1. anosovite-type Ta3N5, Ni interstitial defect: HSE (remark: a lower state may be missing; a further charge may be stable; this method missed its lab check) maximum stable charge state 2 e, lowest stable charge state 0.00 e
2. cubic TiSrO3, Zn-on-Sr substitution: HSE (remark: the carriers may be the host's own; a charge may not be stable) maximum stable charge state 2 e